With r2SCAN+rVV10, we obtain for Au2BiSb2 (space group R-3m, no. 166) an absorption of a small sphere in water (400 to 700 nm) of 15 μm²/μm³ and an absorption of a small sphere in water (700 to 1350 nm) of 4.6 μm²/μm³.
Calculations on perrierite-type Sr4Ti5Si4O22 (space group C2/m, no. 12) with r2SCAN meta-GGA yield an electrons per atom (filled shells, Ti 3d) of 1.9, a band centre from the valence band top (filled shells, Ti 3d) of -3.30 eV, an electrons per atom (filled shells, Si 3p) of 0.9, a band centre from the valence band top (filled shells, Si 3p) of -4.15 eV, an electrons per atom (filled shells, O 2p) of 5.1 and a band centre from the valence band top (filled shells, O 2p) of -2.45 eV.
Calculations on CaRhZn4 (space group Pmma, no. 51) with r2SCAN meta-GGA yield an interband ε2 (0.5 eV) of 86, an interband ε2 (0.75 eV) of 75, an interband ε2 (1 eV) of 52, an interband ε2 (1.25 eV) of 40, an interband ε2 (1.5 eV) of 26 and an interband ε2 (2 eV) of 14.
With r2SCAN+U, we obtain for Ag3FeF8 (space group P1, no. 1) an elastic constant (C24) of 0.7 GPa, an elastic constant (C25) of -1.0 GPa, an elastic constant (C26) of -1.0 GPa, an elastic constant (C34) of 0.4 GPa, an elastic constant (C35) of 2.7 GPa and an elastic constant (C36) of 1.6 GPa.
With r2SCAN meta-GGA, we obtain for Sc4PS3 (space group I4/mmm, no. 139) an absorption of a small sphere in water (400 to 700 nm) of 29 μm²/μm³ and an absorption of a small sphere in water (700 to 1350 nm) of 13 μm²/μm³.
With r2SCAN+U, we obtain for potassium manganese fluoride (space group Imma, no. 74) a Neel temperature of 81 K, a mean field temperature of 113 K, a Curie Weiss temperature of -122 K, a magnon bandwidth of 12 meV and a fastest magnon speed of 4.3 km/s. In experiments on KMnF3 (Pm-3m), the Curie-Weiss temperature is -158 K (single crystal, Curie-Weiss fit above 200 K, magnetic susceptibility). In experiments on KMnF3 (perovskite), the Néel temperature is 88 K (onset of collinear order; canted below 81 K).
With r2SCAN meta-GGA, we obtain for Na2Pt3O8 (space group C2/m, no. 12) an electrons per atom (filled shells, Pt 5d) of 7.4, a band centre from the valence band top (filled shells, Pt 5d) of -4.39 eV, an electrons per atom (filled shells, O 2p) of 4.8 and a band centre from the valence band top (filled shells, O 2p) of -3.68 eV.
With r2SCAN meta-GGA, we obtain for W2CuAl5 (space group P4/mmm, no. 123) a states at the Fermi level of 0.092 per eV per atom.
Calculations on Ag6PtF12 (space group R-3, no. 148) with r2SCAN meta-GGA yield an elastic constant (C11) of 82.8 GPa, an elastic constant (C12) of 60.7 GPa, an elastic constant (C13) of 51.8 GPa, an elastic constant (C33) of 77.5 GPa, an elastic constant (C44) of 8.5 GPa and an elastic constant (C14) of 0.6 GPa.
Calculations on TlHBr2 (space group I4/mcm, no. 140) with r2SCAN+rVV10 yield a calculated band gap of 2.41 eV.
With r2SCAN+rVV10, we obtain for CaAl2Br8 (space group C2/c, no. 15) a field gradient Vzz (Ca) of -0.27 ×10²¹ V/m², a field gradient's asymmetry (Ca) of 0.72, a quadrupole coupling size (Ca) of 0.269 MHz, a highest NQR line (Ca) of 0.054 MHz, a field gradient Vzz (Al) of -1.39 ×10²¹ V/m² and a field gradient's asymmetry (Al) of 0.13.
With r2SCAN+U, we obtain for CrSO4 (space group Cmcm, no. 63) a largest spin moment within a sphere of 3.15 μB and a best other order less best altermagnet of -5.5 meV per magnetic atom.
With r2SCAN+rVV10, we obtain for CsSbSiS4 (space group P21/m, no. 11) a hole mass (along b) of 1.7 m_e, a hole mass (at 20° from the normal to the bc plane) of 2.1 m_e and a hole mass (at 7° from [10−1]) of 3.2 m_e.
Calculations on Sc2HfN3 (space group P-3m1) with r2SCAN meta-GGA yield a states at the Fermi level of 0.17 per eV per atom.
Calculations on Sr2InGe2 (space group P4/mbm, no. 127) with r2SCAN meta-GGA yield a unscreened plasma energy of free electrons of 3.28 eV, a least unscreened plasma energy over polarisations of 2.66 eV, a lowest plasmon of 11.86 eV, a plasmonic quality −ε1/ε2 at 633 nm of 0.05, a sunlight absorbed by an opaque piece of 48 % and a daylight through a 10 nm film of 26 %.
With r2SCAN meta-GGA, we obtain for Nb8Ir (space group I4/mmm) an interband ε2 (3 eV) of 17 and an interband ε2 (5 eV) of 18.
With r2SCAN meta-GGA, we obtain for Sc6FeCo (space group I4/mmm, no. 139) a states at the Fermi level per eV per atom of its element (Sc 3d) of 0.58, a states at the Fermi level per eV per atom of its element (Fe 3d) of 0.27 and a states at the Fermi level per eV per atom of its element (Co 3d) of 0.10.
With r2SCAN meta-GGA, we obtain for LaRh2GaSb (space group P4/nmm, no. 129) a states at Fermi level with spin-orbit coupling of 0.86 per eV per atom.
Calculations on C4H5N3O5 (space group Cmc21, no. 36) with r2SCAN with spin–orbit coupling yield a valence spin splitting of 0.00 meV and a conduction spin splitting of 0.00 meV.
With r2SCAN meta-GGA, we obtain for Hf3AgN (space group Cmcm, no. 63) a volume of 16.9 Å³/atom.
Calculations on BaAg2F4 (space group I41/a, no. 88) with r2SCAN meta-GGA yield a mean Bader basin volume (Ag) of 20.9 Å³, a mean Bader basin volume (Ba) of 23.1 Å³ and a mean Bader basin volume (F) of 14.5 Å³.
Calculations on BaAlSn3 (space group Cmcm, no. 63) with r2SCAN meta-GGA yield a mean Bader charge (Ba) of 1.30 e, a mean Bader charge (Al) of 0.93 e and a mean Bader charge (Sn) of -0.74 e.
Calculations on Ni2PdPtTe6 (space group R3) with r2SCAN meta-GGA yield a mean Bader charge (Ni) of 0.15 e, a mean Bader charge (Pd) of -0.14 e, a mean Bader charge (Pt) of -0.43 e and a mean Bader charge (Te) of 0.05 e.
Calculations on Co2Pt (space group Cm, no. 8) with r2SCAN meta-GGA yield a sizes of spin moments (with spin-orbit coupling, Co) of 2.07 μB, a sizes of spin moments (with spin-orbit coupling, Pt) of 0.38 μB and a net spin moment (with spin-orbit coupling) of 4.23 μB per formula unit.